Task: estimate the DFT (LDA) result for a two-dimensional (2D) nanosheet of HfZrSnSe6 (on the lattice of HfZrTiSe6).
Answer: work function 5.75 eV